First-principles data

According to r²SCAN, hexagonal Ca₂CuP₂Pd (P6̄m2) (remark: doubtful) has an average DOS within approximately ±0.4 eV of the Fermi level of 0.239 states/eV per atom.
According to HSE, a neutral N vacancy (site 3 of 5) in Hf8CN7 (P2/m) (32-atom cell) has an average DOS within approximately ±0.4 eV of the Fermi level of 0.205 states/eV per atom.
According to optB88-vdW, Sb substituting for Te (site 1 of 2) in W2S2SeTe (P3m1) (1 in 8) (remark: doubtful: it includes the strain energy of another functional's geometry) has a substitution energy of 0.7 eV.
At the WC level, a substitutional phosphorus impurity at the oxygen site (P_O) in cubic O₂Pu (Fm3̄m) (12.5% P substitution) (remark: doubtful) shows an average DOS within approximately ±0.4 eV of the Fermi level of 1.259 states/eV per atom and a spin polarization around the Fermi energy of 96.82 %.
According to HISS, an isolated sheet of orthorhombic S₄SnZr (Pmc2₁) (1-layer slab) has an ionization potential of 7.7 eV.
At the MS-PBEl level, an isolated sheet of monoclinic HfPt₂S₂Se₄ (C2/m) (2L) shows an electron affinity (EA) of 4.4 eV.
At the GGA-PBEsol level, tetragonal Cr₄Fe (I4/m) shows a computed band gap of 0.0 eV.
According to r²SCAN, the (110) cubic InLaMgSr surface (F4̄3m) (t_film = 14.0 Å) has an average DOS within approximately ±0.2 eV of the Fermi level of 0.604 states/eV per atom.